* SnP3 (R-3m): PBE density of states within about 0.4 eV of the Fermi energy 0.223 states/eV per atom
* GeSi3C3Sn (P3m1): RPBE density of states within about 0.4 eV of the Fermi energy 0.124 states/eV per atom
* NbTiN2 (#141), neutral Nb-on-Ti antisite, 32-atom cell: r2SCAN density of states within about 0.4 eV of the Fermi energy 0.455 states/eV per atom
* Ti3TaSi4 (#47), W substituting for Ta, 1 in 4: PBE density of states within about 0.4 eV of the Fermi energy 0.611 states/eV per atom
* NbTiB2 (#38): r2SCAN+D3(BJ) density of states within about 0.4 eV of the Fermi energy 0.374 states/eV per atom
* SnLiSc (#216), neutral Sn vacancy defect, 24-atom cell: MS2 density of states within about 0.4 eV of the Fermi energy 0.371 states/eV per atom
* Ag3Ga3Ta2 (#115): rSCAN density of states within about 0.4 eV of the Fermi energy 0.676 states/eV per atom
* Al3Ni2Ti (#164), neutral Al-on-Ni antisite, 24-atom cell: LAK density of states within about 0.4 eV of the Fermi energy 0.628 states/eV per atom
* Nb2C (diniobium carbide) (#164), N substituting for C, 11.1% N: PBEsol density of states within about 0.4 eV of the Fermi energy 0.470 states/eV per atom
* TaMoS2Se2 (P3m1), As substituting for S (next to 3 Ta), 1 in 8: optB88-vdW density of states within about 0.4 eV of the Fermi energy 0.383 states/eV per atom
* NbSSe (#6), Bi substituting for Nb (next to 2 S and 4 Se), 25% Bi: r2SCAN+D3(BJ) density of states within about 0.4 eV of the Fermi energy 0.407 states/eV per atom
* NbTaN (#8), neutral N vacancy defect (site 2 of 2), 27-atom cell: PBE density of states within about 0.4 eV of the Fermi energy 0.474 states/eV per atom
* Cu2ZnO3 (#59): PBE density of states within about 0.4 eV of the Fermi energy 0.360 states/eV per atom
* Al12MoWTa2 (#47): LAK (remark: doubtful) density of states within about 0.4 eV of the Fermi energy 0.339 states/eV per atom
* WNbS2Te2 (#187), neutral Nb vacancy defect, 24-atom cell: r2SCAN+rVV10 density of states within about 0.4 eV of the Fermi energy 0.349 states/eV per atom
* Ga4NbHf (#47), W substituting for Nb, 1 in 6: PBE density of states within about 0.4 eV of the Fermi energy 0.479 states/eV per atom
* CsO2 (cesium superoxide) (#139), neutral O self-interstitial, under -2% of biaxial strain in the (001) plane, 24-atom cell: AM05 density of states within about 0.4 eV of the Fermi energy 1.177 states/eV per atom
* TaNbC2 (R-3m): PBEsol density of states within about 0.4 eV of the Fermi energy 0.339 states/eV per atom
* CoLiAs (#129): PBE (remark: doubtful) density of states within about 0.4 eV of the Fermi energy 0.616 states/eV per atom
* NiCoB (#69), neutral B vacancy defect, under -2.4% of biaxial strain in the (100) plane ({001} on the underlying tetragonal axes), 24-atom cell: PBEsol density of states within about 0.4 eV of the Fermi energy 0.962 states/eV per atom, spin polarization near the Fermi level -30.06 %, maximum site-projected spin moment 0.995 μB
* HfTiTa2O8 (I4/mmm): r2SCAN (remark: doubtful) density of states within about 0.4 eV of the Fermi energy 0.479 states/eV per atom, spin polarization near the Fermi level 28.30 %
* HfTi3CN3 (#160), neutral Ti vacancy defect (site 1 of 3), under +4.5% of biaxial strain in the (0001) plane, 32-atom cell: r2SCAN density of states within about 0.4 eV of the Fermi energy 0.295 states/eV per atom
* MnP-type palladium monogermanide (0 1 0) (#62), 3.6 Å film: PBEsol density of states within about 0.4 eV of the Fermi energy 0.529 states/eV per atom
* Zr2CSe (#166), neutral N interstitial, 28-atom cell: PBEsol density of states within about 0.4 eV of the Fermi energy 0.311 states/eV per atom
* ε-SnAg3 (#59): PBE density of states within about 0.4 eV of the Fermi energy 0.264 states/eV per atom
* VHfSi4 (#6): r2SCAN+D3(BJ) density of states within about 0.4 eV of the Fermi energy 0.467 states/eV per atom
* AlNbTiC (#164), Zn substituting for Al, 25% Zn: revPBE density of states within about 0.4 eV of the Fermi energy 0.410 states/eV per atom
* AlCuRhNi (#25): RPBE density of states within about 0.4 eV of the Fermi energy 0.785 states/eV per atom
* antifluorite magnesium plumbide, Al substituting for Pb, 25% Al: PBEsol+SOC density of states within about 0.4 eV of the Fermi energy 0.264 states/eV per atom
* Zr3HfCN3 (#160): PBE density of states within about 0.4 eV of the Fermi energy 0.286 states/eV per atom
* SnSi3 (#122): r2SCAN density of states within about 0.4 eV of the Fermi energy 0.364 states/eV per atom
* ZrHfSi2 (#26): WC density of states within about 0.4 eV of the Fermi energy 0.291 states/eV per atom